PBEsol gives the band of the antisymmetric N-C stretch of CH3 bonded to N (mixed with the rock of CH3 bonded to N; one mode per cell) at the reacting site after the step SiMe3* → SiMe2* + Me* (earlier: SiMe3(NMe2) dissociates at its bond to NMe2) on clean Ru(0001) (slab model with a cell area of 1.0 nm²) (remark: not checked against measurements; the product may have lower forms) an I_IR per cell (E ⊥ surface) of 0.1 km/mol.
r²SCAN on HSE06 geometries predicts that the complex formed by La substituting for Hf and Mg substituting for Hf in ferroelectric orthorhombic hafnium oxide (charge 0, spin 1/2, about C1 symmetry, nucleus: Hf with 7 O at 2.02 to 2.25 Å, 4.59 Å from the atom with the most spin) (remark: the electron may be partly the host's own; the isotropic part lacks core polarization) has a ¹⁷⁷Hf isotropic hyperfine parameter a_iso of 4.84 MHz and a dipolar ¹⁷⁷Hf hyperfine coupling constant T (A∥ = a_iso + 2T) of 1.48 MHz.
DD-PBE0 on HSE06 geometries predicts that the complex formed by Ge substituting for Al and Hf substituting for Al in alpha-alumina (q = -1, S = 1/2, approximately C3 symmetry) has a total spin population on the Al atoms of 0.02 electrons, a total spin population on the Ge atoms of 0.45 electrons, a total spin population on the Hf atoms of 0.14 electrons and a total spin population on the O atoms of 0.39 electrons.
r²SCAN+rVV10//rev-vdW-DF2 predicts that SiH3SiHSiH3 adsorbed on Si-terminated tetragonal MoSi2(112) precovered with 8.1 Cl per nm² (1.24 nm² cell) (remark: the same calculation in rev-vdW-DF2 missed its lab check on clean surfaces; the surface itself rearranges; the layer rearranges into a higher form than its reference, and a lower one may exist; the layer has a lower arrangement that the search missed; may include a further rebuilding of the surface) has a formation energy w.r.t. SiH₄(g) + H₂(g) of -0.15 eV and an adsorption energy relative to that on the clean surface (positive = destabilized) of 0.94 eV.
r²SCAN-D4//ωB97X-D3(BJ) gives the gas-phase dissociative electron attachment e⁻ + TaCl4(hfac) → TaCl3(hfac)⁻ + Cl (hfac: hexafluoroacetylacetonato) (remark: not checked against measurements) a reaction threshold energy from thermochemistry at 0 K of 0.36 eV.
PBEsol at r²SCAN's lattice predicts that the complex formed by N substituting for As and Se substituting for As in cubic gallium arsenide (q = +1, point group Cs) has an average N–Ga bond length (4 bonds of the defect N, 64-site supercell, single k-point) of 2.070 angstrom.
ωB97X-D3(BJ) gives the gas-phase conversion of Ti(OH)Cl₃ to Ti(OH)₂Cl₂ via protonolysis by H₂O with release of HCl a Δ_rS(298 K, 1 bar) of -21.8 J/(mol K) and a ΔZPE of reaction of -6.8 kJ mol⁻¹.
r²SCAN ΔSCF on r²SCAN+rVV10 geometries gives a surface Ta atom (bonded to 2 H and 10 Ta, and to P of the adsorbate; 0.2 Å above the adsorbate-free surface's top heavy atom) beside reacted PH3 (split into P (on Ta) and 3 × H (on Ta)) on bare Ta(110) (coverage 0.81 per nm²) (remark: its lab check passed, but had no case like this; other products may be lower) an E_B(Ta 4f7/2) (E_F = 0, calibrated to one experimental line) of 22.42 eV, a Ta 4f7/2 binding energy shift relative to the substrate peak of 0.86 eV, a Ta 4f7/2 core-level shift excluding final-state screening, relative to the same line of the substrate of 0.97 eV and a relaxation contribution to the Ta 4f7/2 chemical shift with respect to the substrate peak of -0.11 eV.
HSE06 predicts that the complex formed by Cl substituting for C and P substituting for Si in 4H-silicon carbide (minimum-energy configuration at every charge state) (remark: its two charges lie on unlike sites or axes; not checked against measurements) has a trap level E_t − E_v (+/2+) of 2.29 eV, a pressure coefficient of ε(+2/+1) − E_V of 6 meV/GPa and a d[E_C − ε(+2/+1)]/dP of -3 meV/GPa.
ωB97M-V//ωB97X-D3(BJ) predicts that the gas-phase ion-pair formation e⁻ + LaCl3(NMe3) → LaCl3⁻ + NMe3⁺ + e⁻ (remark: not checked against measurements) has a reaction threshold energy from thermochemistry at 0 K of 7.87 eV.
RPBE//rev-vdW-DF2 predicts that N₂O on Rh(111) with 9.9 preadsorbed CO per nm² (periodic surface cell of 1.01 square nanometres) (remark: the same calculation in rev-vdW-DF2 missed its lab check on clean surfaces) has an E_ads (negative if bound) of 0.41 eV and an adsorption energy relative to that on the clean surface (positive = destabilized) of 0.18 eV.
harmonic transition-state theory on r²SCAN+rVV10//rev-vdW-DF2 gives the surface reaction CH₃CH(CH₂)CH₃_ads → CH₃C(CH₂)CH₃_ads + H_ads on RuAl(110), Al/Ru termination (remark: the same calculation in rev-vdW-DF2 missed its lab check on barriers; the slab's lower magnetic state isn't used) a base-10 logarithm of the forward reaction rate constant in s⁻¹ at 200 °C of 12.9, a base-10 logarithm of the forward reaction rate constant in s⁻¹ at 300 °C of 13.0, a base-10 logarithm of the forward reaction rate constant in s⁻¹ at 400 °C of 13.0 and a log₁₀(k_−1/s⁻¹), reverse step, per site with θ = 1 for each reacting adsorbate, T = 300 °C of 8.1.
r2SCAN gives an O atom (bonded to 3 In and 1 Zn; 3.41 Å from the defect) at interstitial H (charge -1; as H on metal; nearest metals Zn at 1.6 Å, In at 2.0 Å, Zn at 2.4 Å, Zn at 2.7 Å and Zn at 3.1 Å) in indium zinc oxide (amorphous, 1 In per 1 Zn) (remark: not checked against measurements; a learned potential made the glass; usually not the lowest form at this charge; includes a lasting rearrangement of the glass; without the cell's charged background, about 0.2 eV higher per unit of positive charge; with the core hole its sign may differ) a ΔE_B(O 1s, initial state) with respect to the pristine-film O average of 0.00 eV and an initial-state oxygen 1s core-electron binding energy minus that of the same atom without the defect of -0.45 eV.
ωB97M-V/C-PCM//B3LYP-D4 predicts that H₃PO₄-mediated Si–N bond hydrolysis in Si(NH₂)₃–NHSi(CH₃)₃ (SiCN cluster model) in water (3 added explicit waters, c(etchant) = 1 mol/L, along the associative path) (remark: this method missed its lab check) has a G_rel of the reactant complex (RC) at 25 °C, with the infinitely separated reactants set to zero of -3.2 kJ mol⁻¹, a ΔG(separated reactants → TS2) at 25 °C with 2 H transfers in TS2 of 15.6 kJ mol⁻¹ and a free energy of intermediate 2 (an adduct) with respect to the isolated reactants at 25 °C of -36.3 kJ mol⁻¹.
RPBE on rescaled r²SCAN geometries gives O bound to the N vacancy in Ta₅N₆ (P6₃/mcm) (O coordinated by 5 Ta and 1 N, vacancy formation energy included, O referenced to O₂ gas and removed N to elemental N) (remark: not checked against measurements; the real crystal is probably full of vacancies, unlike this ideal one) a solution energy without ZPE correction of -1.13 eV and a heat of solution with the ZPE correction calculated in r2SCAN of -1.10 eV.
rev-vdW-DF2 gives the reaction HCl* → Cl* + H* on Si-terminated NbSi₂(101̄2) precovered with 3.9 SiCl per nm² (periodic surface cell of 1.53 square nanometres) (remark: this method missed its lab check on clean surfaces' barriers; the clean surface's value is doubtful) an E_TS(covered) − E_TS(clean), both relative to the gas phase of 0.15 eV.